formula	symmetry	system	method	remark	result
NiSe2	P-3m1	sheet, 3 layers	rVV10	-	average DOS within approximately ±0.2 eV of the Fermi level 0.538 states/eV per atom
Ti₃Co₂Cu	-	(110)-oriented film, ≈8-Å-thick layer	r2SCAN	doubtful	average DOS within approximately ±0.2 eV of the Fermi level 0.737 states/eV per atom; spin polarization near EF 20.11 %; maximum local spin moment 1.421 Bohr magnetons
Sc₃Ir₂Ga₄	C2/m, #12	(110) surface plane, film 7.8 angstroms in thickness	SOGGA	-	average DOS within approximately ±0.2 eV of the Fermi level 0.678 states/eV per atom
Ti₅Sn	Cmmm, #65	(100) surface plane, film 4.0 angstroms in thickness	SOGGA	-	average DOS within approximately ±0.2 eV of the Fermi level 1.480 states/eV per atom
Ag₂CuSnSe₄	I4̄2m, #121	(100) surface plane, film 8.5 angstroms in thickness	r2SCAN+D3(BJ)	-	average DOS within approximately ±0.2 eV of the Fermi level 0.447 states/eV per atom
LuPtP	P6̄m2, #187	(112̄0) surface plane, film 10.1 angstroms in thickness	HSE06	-	average DOS within approximately ±0.2 eV of the Fermi level 0.265 states/eV per atom
AgCuAl₃	I4mm, #107	-	PBEsol	-	average DOS within approximately ±0.2 eV of the Fermi level 0.341 states/eV per atom
HfTi₃Mn₂	P4/mmm, #123	-	r2SCAN	-	average DOS within approximately ±0.2 eV of the Fermi level 1.036 states/eV per atom
AgCu₃	P4/mmm, #123	-	LDA	-	average DOS within approximately ±0.2 eV of the Fermi level 0.288 states/eV per atom
VSb₃Se₈	R3̄m, #166	nanosheet, thickness of 2 layers	v2-sregTM	doubtful	average DOS within approximately ±0.2 eV of the Fermi level 0.327 states/eV per atom; spin polarization near EF 16.97 %
Sc₅HfZn₆	Cmmm, #65	(010) surface plane, film 20.9 angstroms in thickness	WC	-	average DOS within approximately ±0.2 eV of the Fermi level 1.072 states/eV per atom
Sr₂Sc₂Bi₂S	I4/mmm, #139	-	r2SCAN	-	average DOS within approximately ±0.2 eV of the Fermi level 1.085 states/eV per atom
Ni6SnTe2	I4mm	-	r2SCAN+SOC	-	average DOS within approximately ±0.2 eV of the Fermi level 0.603 states/eV per atom
SrAgCu	-	(112̄0)-oriented film, around 11 angstroms thick, outermost silver swapped out for palladium	PBEsol	doubtful	average DOS within approximately ±0.2 eV of the Fermi level 0.351 states/eV per atom
Rh₅Zn₄Si	P4/mmm, #123	-	HISS	-	average DOS within approximately ±0.2 eV of the Fermi level 0.230 states/eV per atom
AgRu	R-3m	-	PBEsol	-	average DOS within approximately ±0.2 eV of the Fermi level 1.293 states/eV per atom; average band velocity magnitude at EF 3.731 10⁵ m/s
CaScZnGa	F4̄3m, #216	(110) surface plane, film 7.3 angstroms in thickness	LDA	-	average DOS within approximately ±0.2 eV of the Fermi level 0.665 states/eV per atom
Ta6Ru5Rh	C2/m	(110) surface, 8.1 Å film	vdW-DF2	-	average DOS within approximately ±0.2 eV of the Fermi level 0.874 states/eV per atom
Y₂C	P3̄m1, #164	(112̄0) surface plane, film 8.9 angstroms in thickness	HSE06	-	average DOS within approximately ±0.2 eV of the Fermi level 0.521 states/eV per atom
MnAl4	I4/m	(110) surface, 8.8 Å film	PBEsol	-	average DOS within approximately ±0.2 eV of the Fermi level 0.544 states/eV per atom; spin polarization near EF 4.41 %; maximum local spin moment 1.926 Bohr magnetons
Nb₂WS₄Se₂	Cm, #8	nanosheet, 1 ML	LDA	-	average DOS within approximately ±0.2 eV of the Fermi level 0.672 states/eV per atom
WTiC2	P31m	(10-10) surface, 5.9 Å film	HISS	-	average DOS within approximately ±0.2 eV of the Fermi level 0.340 states/eV per atom
PtCu₆	R3̄m, #166	(101̄1) surface plane, film 10.4 angstroms in thickness	r2SCAN	-	average DOS within approximately ±0.2 eV of the Fermi level 0.324 states/eV per atom
Sc₅SnTe₅	C2/m, #12	(100) surface plane, film 12.2 angstroms in thickness	r2SCAN+SOC	-	average DOS within approximately ±0.2 eV of the Fermi level 0.418 states/eV per atom